Computed values

formula  space group  functional  result  observed
I1 Te2  Pmmm, #47  optB86b-vdW  mass density 6.16 g/cc; energy above the convex hull of competing phases 82 meV atom⁻¹; Fermi-level density of states 0.52 per eV per atom  I1 Te2 (Pnma): density 5.88 g/cm³ (single crystal, X-ray density, X-ray diffraction)
Cr3 Mn2 Si9 Zn1  C2, #5  r2SCAN meta-GGA  mass density 5.60 g/cc; energy above the convex hull of competing phases 67 meV atom⁻¹; cohesive energy of the solid 4.21 eV/atom  -
Ca1 Sc1 Si3 Y3  P-31m, #162  GGA-PBEsol  mass density 3.92 g/cc; Fermi-level density of states 0.69 per eV per atom  -
B2 Li7  Cmmm, #65  r2SCAN meta-GGA  mass density 0.80 g/cc; energy above the convex hull of competing phases 33 meV atom⁻¹; cohesive energy of the solid 2.68 eV/atom; Fermi-level density of states 0.32 per eV per atom  -
N3 Sr1 Zr2  P-3m1, #164  r²SCAN+rVV10  mass density 6.38 g/cc; energy above the convex hull of competing phases -11 meV atom⁻¹; cohesive energy of the solid 6.50 eV/atom; Fermi-level density of states 0.22 per eV per atom  -
C1 N1 O3 Ta1  C2, #5  r²SCAN+rVV10  mass density 4.84 g/cc; cohesive energy of the solid 6.18 eV/atom  -
Ho(IO3)3  P21/c  r²SCAN+D4  mass density 5.16 g/cc  Ho(IO3)3 (phase not stated): density 5.92 g/cm³ (calculated X-ray density)
Cl1 P1 Si1  Pnnm, #58  r²SCAN+D4  mass density 2.27 g/cc; energy above the convex hull of competing phases 28 meV atom⁻¹  -